Computed values

crystal, space group, system, functional, remark, result
Pb2LiCuS2F2, No. 115, ε_biax = -3.6% in the (001) plane, DFT-HSE06, -, volume 17 Å³ per atom
Cu4In3Bi, No. 25, -, HSE12, -, density of states within about 0.4 eV of the Fermi level 0.300 states/eV per atom
V2In, Cmcm, -, TM, doubtful: the cell isn't fully relaxed, volume 16 Å³ per atom
HfSn2Te6, No. 12, -1.5% uniaxial deformation along [001], HSE06+D3(BJ), doubtful, density of states within about 0.2 eV of the Fermi level 0.293 states/eV per atom